{"formula": "Co", "sg": "Fm-3m", "case": "free-standing 3 nm thick (111) film, 15 atomic layers", "xc": "DFT-PBEsol", "N(E_F) [states/(eV atom)]": 1.13}
{"formula": "monoclinic HfO2", "case": "Ca–Li defect pair (Ca_Hf–Li_i), charge 0, spin 1/2, about C1 symmetry, nucleus: Ca with 7 O at 2.21 to 2.41 Å and 1 Li at 2.34 Å, part of the defect, 2.36 Å from the atom with the most spin", "xc": "r2SCAN on HSE06 geometries", "remark": "this charge is never the stable one", "C_Q(⁴³Ca) [MHz]": -2.31, "spin density integrated over the atom's Voronoi cell [electrons]": 0.008}
{"formula": "amorphous Al2O3 on amorphous In3GaZn2O8", "case": "O atom (bonded to 2 Zn at 1.97 to 2.29 Å and 2 In at 2.14 to 2.21 Å; 2.6 Å from the defect's centre; 3.2 Å into the amorphous In3GaZn2O8 from the interface) at an O vacancy (charge 0; 5.2 Å into the amorphous In3GaZn2O8 from the interface) in a stack", "xc": "DFT-HSE06", "remark": "one small model of the interface", "ground-state intrinsic atomic orbital (IAO) charge on the oxygen atom [e]": -1.06}
{"formula": "trigonal LiNbO3", "case": "Re at the Li position (ReLi)", "xc": "DFT-r2SCAN", "r_min(Re–O), charge state q = +6 [Å]": 1.80, "displacement of Re from the lattice site in charge state +6 [Å]": 0.12, "r_min(Re–O), charge state q = +5 [Å]": 1.79, "displacement of Re from the lattice site in charge state +5 [Å]": 0.12, "r_min(Re–O), charge state q = +4 [Å]": 1.88, "displacement of Re from the lattice site in charge state +4 [Å]": 0.14}
{"formula": "zircon-type ZrSiO4", "case": "Au interstitial defect (Au_i), growth conditions chosen to minimise the dopant's formation energy, Au chemical potential 0 eV referenced to the element", "xc": "r2SCAN with HSE06 band edges", "remark": "a lower state may be missing; not checked against measurements", "formation energy at the VBM for charge state +2 [eV]": 1.53, "formation energy at the VBM for charge state +1 [eV]": 3.22, "formation energy at the VBM for charge state 0 [eV]": 7.81, "defect formation energy at mid-gap [eV]": 6.45}
{"formula": "Hf0.25Zr0.75O2:Al (12.5 cat%) in the monoclinic P21/c phase with compensating V_O on 3.12% of sites", "case": "no applied stress, one SQS realization with cell contents Zr21Hf7Al4O62", "xc": "r2SCAN+rVV10", "remark": "not checked against measurements", "mean electronic dielectric constant": 4.64}
{"formula": "polar o-ZrO2 co-doped with cation-site La (6.25%) and anion-site Cl (3.12%)", "case": "stress-free, one Zr30La2O62Cl2 SQS, homogeneous ferroelectric reversal, oxygen shifting across the cation planes via the Pbcm phase", "xc": "r2SCAN+rVV10", "transition-state volume per cation [Å3]": 34.68, "calculated VBM–CBM gap (at the transition state) [eV]": 4.12}
{"formula": "the aqueous equilibrium [Sn(C2H4NO2)(OH)3(H2O)] + C2H5NO2 ⇌ [Sn(C2H4NO2)2(OH)2] + 2 H2O", "case": "ligand, in any protonation state: glycinate", "xc": "ωB97M-V/C-PCM//B3LYP-D4 with no outer waters", "remark": "not checked against measurements, and ωB97M-V/SMD's mean absolute error on binding constants is 9.3 log units", "common logarithm of the reaction equilibrium constant at 25 °C": 9.3}